## amorphous Ga-Zn oxide (Ga:Zn = 1:1), Zn atom (bonded to 4 O; 3.85 Å from the defect) at an O vacancy holding two H (charge +2; as one H on metal and a hydroxyl; the missing O was bonded to 2 Ga and 1 Zn; nearest metals Ga at 1.8 Å, Zn at 2.2 Å, Ga at 2.9 Å, Zn at 3.1 Å and Ga at 3.2 Å)
r²SCAN results
remark: such values missed their lab check; a learned potential made the glass
C_Q(⁶⁷Zn): -27.3 MHz
electric-field-gradient (EFG) asymmetry η: 0.64

## amorphous Ga-Zn mixed oxide with a molar Ga-to-Zn ratio of 2:1, Zn atom (bonded to 3 O at 1.83 to 1.90 Å), undefected host, quenched structure no. 6
LAK on r2SCAN geometries results
remark: such values missed their lab check; a learned potential made the glass
C_Q(⁶⁷Zn): 61.0 MHz